Calculated properties

We ran collision-limit rate theory on ωB97M-V//ωB97X-D3(BJ) on the vapor-phase oxidative addition (OA) step RhH(CO)3 + SiH4 → RhH2(SiH3)(CO)3 (remark: this method missed its lab check on rates; no saddle was found, and the real rate may be far lower; may be far slower at low pressure) and found that its log10 of the upper-bound bimolecular rate constant in cm³/(molecule·s) at 100 °C (high-pressure limit) is -9.4, its log10 of the upper-bound bimolecular rate constant in cm³/(molecule·s) at 200 °C (high-pressure limit) is -9.3, its log10 of the upper-bound bimolecular rate constant in cm³/(molecule·s) at 300 °C (high-pressure limit) is -9.3 and its log10 of the upper-bound bimolecular rate constant in cm³/(molecule·s) at 400 °C (high-pressure limit) is -9.4.

When the gas-phase reaction Al(CH3CH(CH3)O)(CH3)2 + SiF(OH)(OSiH3)2 → Al(OSiF(OSiH3)2)(CH3)2 + CH3CH(CH3)OH (second reactant: a molecular model of a silanol beside a fluoride; surface modeled: silica) is calculated with collision theory for hard spheres 5 Å across (remark: not checked against measurements; no saddle was found, and the real rate may be far lower; the pair has a much lower bound form, so the molecule may stay on the site instead; one step's saddle wasn't found in DFT), the log10 of the upper-bound bimolecular rate constant in cm³/(molecule·s) at 100 °C (high-pressure limit) is -9.6, the log10 of the upper-bound bimolecular rate constant in cm³/(molecule·s) at 200 °C (high-pressure limit) is -9.5, the log10 of the upper-bound bimolecular rate constant in cm³/(molecule·s) at 300 °C (high-pressure limit) is -9.5 and the log10 of the upper-bound bimolecular rate constant in cm³/(molecule·s) at 400 °C (high-pressure limit) is -9.5.

When the gas-phase abstraction SiH2(CH3)2 + Br → SiH(CH3)2 + HBr is calculated with collision-limit rate theory on CCSD(T)//ωB97X-D3(BJ) (remark: this method's rates of abstraction were about tenfold off measurements; no saddle was found, and the real rate may be far lower), the log10 of the upper-bound bimolecular rate constant in cm³/(molecule·s) at 100 °C (high-pressure limit) is -11.3, the log10 of the upper-bound bimolecular rate constant in cm³/(molecule·s) at 200 °C (high-pressure limit) is -10.5, the log10 of the upper-bound bimolecular rate constant in cm³/(molecule·s) at 300 °C (high-pressure limit) is -10.0 and the log10 of the upper-bound bimolecular rate constant in cm³/(molecule·s) at 400 °C (high-pressure limit) is -9.8.

When the gas-phase ligand exchange Nb(CH3)3Cl2 + BH3 → NbH(CH3)3Cl + BH2Cl is calculated with collision-limit rate theory on PW6B95-D3(BJ)//ωB97X-D3(BJ) (remark: not checked against measurements; no saddle was found, and the real rate may be far lower; the pair may be trapped as a complex), the log10 of the upper-bound bimolecular rate constant in cm³/(molecule·s) at 100 °C (high-pressure limit) is -17.6, the log10 of the upper-bound bimolecular rate constant in cm³/(molecule·s) at 200 °C (high-pressure limit) is -15.4, the log10 of the upper-bound bimolecular rate constant in cm³/(molecule·s) at 300 °C (high-pressure limit) is -14.0 and the log10 of the upper-bound bimolecular rate constant in cm³/(molecule·s) at 400 °C (high-pressure limit) is -13.0.